Computed values

Crystal, Symmetry, System, Functional, Remark, Result
Y5Pt2O12, C2/m, -, r2SCAN meta-GGA, the magnetic order is undecided, net magnetic moment μ 0.05 μB/atom
NiVTe2, Pmna, -, r²SCAN+rVV10, -, "T_vis (daylight, 10 nm thick film) 29 %; plasmonic figure of merit −ε′/ε″ at 1550 nm 0.00; power reflection coefficient at 1550 nm 51 %; polarization-dependent reflectance difference (1550 nm) 19 points"
CsNbN2, Fd-3m, -, r2SCAN meta-GGA, -, mean atomic volume 22.0 A^3/atom
BaAu2SiSe4, I222, -, "r²SCAN+rVV10, harmonic", -, "ω_min at cell-doubling q-points (r2SCAN, negative if imaginary) 12 cm⁻¹; highest q = 0 phonon frequency from the analytic part of the r2SCAN dynamical matrix 414 cm⁻¹; lowest Γ-point optical phonon frequency (r2SCAN, negative if imaginary) 28 cm⁻¹; r²SCAN mean phonon frequency 146 cm⁻¹; zero-point energy (r2SCAN) 27.1 meV per atom; top-to-bottom frequency ratio of the lowest-lying gap in the r2SCAN+vdW phonon spectrum (set to 1 in the absence of a gap) 1.086"
AlW3O8, P-1, -, r²SCAN+U, -, net magnetic moment μ 0.00 μB/atom
ScHf5N5, R3m, -, r2SCAN meta-GGA, -, shear elastic modulus 162 GPa; tensile modulus 396 GPa
EuYSi4N7, P63mc, (11-20) surface, r2SCAN meta-GGA, -, E_surf 1.83 J m-2
La4Ti5Si4O22, C2/m, -, HSE06 hybrid DFT, the magnetic order is undecided, largest local moment 0.69 μ_B; μ0M 0.05 T
HfNi5, F-43m, -, r2SCAN meta-GGA, -, volumetric mass density 10.81 g/cm³; formation energy ΔEcp relative to the most competing phases 19 meV per atom; cohesive energy (E_coh) 5.25 eV atom⁻¹; DOS at the Fermi level 0.71 per eV per atom
Zr2N2S, P63/mmc, -, "r²SCANh, of the electrons alone, at long wavelengths", -, refractive index anisotropy (Δn) 0.007; refractive index n 2.840
PbCuAsO4, P-1, -, r²SCAN+U+rVV10, -, shear elastic modulus 21 GPa; tensile modulus 54 GPa
Ca3Bi2O7, Cmc2_1, -, r2SCAN meta-GGA, -, volumetric mass density 6.10 g/cm³; formation energy ΔEcp relative to the most competing phases 64 meV per atom; cohesive energy (E_coh) 4.72 eV atom⁻¹; DOS at the Fermi level 0.21 per eV per atom
CsCl-type MnHg(110) surface, Pm-3m, -, r2SCAN meta-GGA, -, work function φ 4.32 eV
Fe4Zn9, I-43m, -, "r²SCAN, from the optical spectrum", -, plasma frequency of the conduction electrons 4.31 eV
BaIr2Ga2, P4/nmm, -, r2SCAN meta-GGA, -, mean atomic volume 20.1 A^3/atom
NiAl2(114) surface, I4/mmm, ISPIN = 1, r2SCAN meta-GGA, -, work function φ 4.64 eV